rev-vdW-DF2 run on OH adsorbed on TiN(111), with a full layer of F in the places of the next N, coverage 1.08 per nm², intact (remark: not checked against measurements; an idealized termination; at best metastable, as a reacted form is lower in r2SCAN+rVV10; a bond of the surface opens) finished: energy of adsorption, negative when adsorption is favorable = -3.24 eV
rev-vdW-DF2 run on chd adsorbed on Ru(0001) precovered with 2.9 CH2CHCH2 per nm², 1.02 nm² cell, chd: 1,3-cyclohexadiene (remark: this method missed its lab check on clean surfaces) finished: Ead (negative = bound) = -1.75 eV, change in E_ads with respect to the pristine surface (positive = less strongly bound) = 0.72 eV
RPBE-D3//r²SCAN+rVV10 run on AlMe2(OiPr) adsorbed on bare GaN(10-10), coverage 1.01 per nm², intact (remark: not checked against measurements; counts from the monomer, though the vapour can be largely dimers; at best metastable, as a reacted form is lower in r2SCAN+rVV10) finished: energy of adsorption, negative when adsorption is favorable = -3.04 eV
r²SCAN+rVV10 run on NF3/GaAs(110), clean surface, coverage 0.74 per nm², intact (remark: this method missed its lab check; at best metastable, as a reacted form is lower in r2SCAN+rVV10) finished: energy of adsorption, negative when adsorption is favorable = -0.24 eV
r²SCAN+rVV10 run on C2H4 adsorbed on Si(111), with one Cl on each top Si atom, coverage 0.87 per nm², intact (remark: not checked against measurements) finished: energy of adsorption, negative when adsorption is favorable = -0.16 eV
rev-vdW-DF2 run on Ni(iPr-dad)2 adsorbed on Al/Ni-terminated NiAl(110) precovered with 21.9 Ni per nm², 1.64 nm² cell, iPr-dad: 1,4-diisopropyl-1,4-diazabutadiene (remark: this method missed its lab check on clean surfaces) finished: Ead (negative = bound) = -2.84 eV
vdW-DF2 run on Pt(MeCp)Me3 on bare Pd(111), coverage 0.95 per nm², intact (remark: the same calculation in r2SCAN+rVV10 missed its lab check) finished: energy of adsorption, negative when adsorption is favorable = -0.82 eV
rev-vdW-DF2//r²SCAN+rVV10 run on W(NtBu)2(NMe2)2 adsorbed on bare β-Si3N4(0001), coverage 0.67 per nm², intact (remark: not checked against measurements; partly dissociated, with a bond stretched by over 18%; the surface is metastable, as it has a lower form) finished: energy of adsorption, negative when adsorption is favorable = -5.14 eV